Crystal  Symmetry  Method  DOS at the Fermi level [per eV per atom]
Ba-Al-Sn compound BaAlSn2  Cmcm, No. 63  r2SCAN  0.37
Ru-Pt-Ga compound RuPtGa2  P4/mmm, No. 123  r2SCAN  0.24
copper palladium selenide CuPdSe  C2/m, No. 12  r2SCAN  0.53
Sc-Pd-Ag-Ga compound Sc4PdAgGa2  R-3m, No. 166  r2SCAN  0.51